Simulation summary

formula	case	functional	remark	log10 of the rate constant in s⁻¹ for passage from the adsorbed state through the TS at 25 °C	log10 of the rate constant in s⁻¹ for passage from the adsorbed state through the TS at 250 °C	log10 of the rate constant in s⁻¹ for passage from the adsorbed state through the TS at 600 °C
amorphous SiO$_2$ with a surface OH concentration of 4.1 × 10¹⁴ cm⁻²	etch step (*O)2Si(OH)2 + H2O(g) + H2O(g) → (*O)Si(OH)3 + *OH + H2O(g) (H2O breaking the Si-O back bond, with a second H2O as the proton's relay; once the site has reacted with 1 H2O), at the silicon atom originally bound to oxygen at 1.61, 1.63, 1.63 and 1.63 Å, with the 1.63 Å bond being cleaved, 1.45 nm² slab model	transition-state theory on rev-vdW-DF2//r²SCAN+rVV10	r2SCAN+rVV10 missed its lab check on barriers; a barrierless path may exist; one patch of a glass that a learned potential made; one site of one small amorphous model; the surface is metastable, as it has a lower form	-10.4	-0.7	4.5